First-principles data

SrCuP (P-6m2) | DFT-HSE06 | density of states within about 0.4 eV of the Fermi level: 0.108 states/eV per atom
ZrPt12In3 (P4/mmm), aluminum at the indium position (site 2 of 2), on 1 of 6 sublattice sites | SOGGA | density of states within about 0.4 eV of the Fermi level: 0.557 states/eV per atom
Ca2IrRhGa (C2) | r2SCAN+D3(BJ)-ATM | density of states within about 0.4 eV of the Fermi level: 0.421 states/eV per atom
Mn3Co4Pt (P4mm), neutral platinum vacancy, 32-atom supercell | DFT-r2SCAN | density of states within about 0.4 eV of the Fermi level: 0.838 states/eV per atom | spin polarisation near the Fermi level: -22.03 % | net spin moment of the cell: 69.75 μB | largest spin moment on one atom: 3.327 μB
CaCdZn2 (P21/m) | SOGGA | density of states within about 0.4 eV of the Fermi level: 0.516 states/eV per atom
Nb5Te4 (I4/m) | r2SCAN+SOC | density of states within about 0.4 eV of the Fermi level: 0.609 states/eV per atom
AgSn2Sb3 (Cc), neutral antimony vacancy (site 3 of 3), 36-atom supercell | HISS | density of states within about 0.4 eV of the Fermi level: 0.155 states/eV per atom
orthorhombic Pt3Si, aluminum at the silicon position, on 1 of 8 sublattice sites | DFT-r2SCAN | density of states within about 0.4 eV of the Fermi level: 0.301 states/eV per atom
RhCo2NiAl4 (R-3m) | optB86b-vdW | density of states within about 0.4 eV of the Fermi level: 0.499 states/eV per atom | spin polarisation near the Fermi level: 5.44 % | largest spin moment on one atom: 0.472 μB
ZrTi2N3 (P-3m1) | vdW-DF2 | density of states within about 0.4 eV of the Fermi level: 0.412 states/eV per atom
Sr2Ag2NiO2Se2 (I4/mmm) | DFT-r2SCAN | density of states within about 0.4 eV of the Fermi level: 0.143 states/eV per atom | spin polarisation near the Fermi level: -66.63 % | largest spin moment on one atom: 1.487 μB
ordered BaIn2.5Al1.5 (P-4m2), neutral indium vacancy (site 3 of 4), 30-atom supercell | DFT (LDA) | density of states within about 0.4 eV of the Fermi level: 0.341 states/eV per atom
tau-Co20Al3B6, bromine at the boron position, on 1 of 6 sublattice sites | r2SCAN+rVV10 | density of states within about 0.4 eV of the Fermi level: 0.807 states/eV per atom | spin polarisation near the Fermi level: -53.70 % | largest spin moment on one atom: 1.625 μB
Sc2V2Ge2N (I4/mmm) | DFT-HSE06 | density of states within about 0.4 eV of the Fermi level: 0.636 states/eV per atom
La2Au4Al3Si (P-4m2), Pd substituting for Au (site 1 of 3), 1 in 16 | HISS | density of states within about 0.4 eV of the Fermi level: 0.388 states/eV per atom
TiSnPt2Se8 (C2/m), neutral platinum-on-selenium antisite (site 3 of 4), 24-atom supercell | v2-sregTM | density of states within about 0.4 eV of the Fermi level: 0.317 states/eV per atom
ordered Ta0.5Nb0.5W (Pmmm), neutral tantalum vacancy, 32-atom supercell | DFT-r2SCAN | density of states within about 0.4 eV of the Fermi level: 0.701 states/eV per atom
Mn4N (Pm-3m), bismuth at the manganese position (12-fold site), Bi doping level: 12.5% | PBEsol+SOC (remark: doubtful) | density of states within about 0.4 eV of the Fermi level: 0.861 states/eV per atom | net spin moment of the cell: 0.095 μB | largest spin moment on one atom: 3.329 μB | largest orbital moment on one atom, in size: 0.029 μB
Ti2Ni9Sb (P4/mmm), neutral Ni vacancy (site 2 of 4), 48-atom cell | DFT-HSE06 | density of states within about 0.4 eV of the Fermi level: 0.304 states/eV per atom
PtSSe (R-3m), phosphorus at the selenium position, on 1 of 8 sublattice sites | rVV10 | density of states within about 0.4 eV of the Fermi level: 0.224 states/eV per atom
SrPd3Si (C2/m) | r2SCAN+SOC | density of states within about 0.4 eV of the Fermi level: 0.382 states/eV per atom
Ca2RuGa (R3m) | DFT-r2SCAN | density of states within about 0.4 eV of the Fermi level: 0.631 states/eV per atom
CaPd2Ga3 (P6/mmm), yttrium at the calcium position, on 1 of 6 sublattice sites | DFT-PBEsol | density of states within about 0.4 eV of the Fermi level: 0.428 states/eV per atom
Rh3Te8 (R-3), P substituting for Te (4-fold site), 1 in 24 | TPSS | density of states within about 0.4 eV of the Fermi level: 0.305 states/eV per atom
Ba4AsSe2 (P21/m) | N12 | density of states within about 0.4 eV of the Fermi level: 0.559 states/eV per atom
HfAuCu4 (F-43m), niobium at the hafnium position, on 1 of 4 sublattice sites | SCAN+rVV10 | density of states within about 0.4 eV of the Fermi level: 0.420 states/eV per atom
Sc3AsTe3 (P21/m), neutral scandium vacancy (next to 1 As and 5 Te), 28-atom supercell | DFT-PBEsol | density of states within about 0.4 eV of the Fermi level: 0.368 states/eV per atom
La2Ga2Sn (P4/mbm), neutral lanthanum-on-gallium antisite, 30-atom supercell | HSE03 | density of states within about 0.4 eV of the Fermi level: 0.526 states/eV per atom
ScPd6Sb (P4/mmm), Ge substituting for Sb, 1 in 4 | DFT-HSE06 | density of states within about 0.4 eV of the Fermi level: 0.271 states/eV per atom
TaMoSi (P-62m) | DFT-HSE06 | density of states within about 0.4 eV of the Fermi level: 0.273 states/eV per atom
TiMo2Pt (P42/mmc), neutral molybdenum vacancy, 32-atom supercell | mBEEF | density of states within about 0.4 eV of the Fermi level: 1.034 states/eV per atom
HfNb2VC4 (I4/mmm), neutral Hf vacancy, 32-atom cell | TASK | density of states within about 0.4 eV of the Fermi level: 0.321 states/eV per atom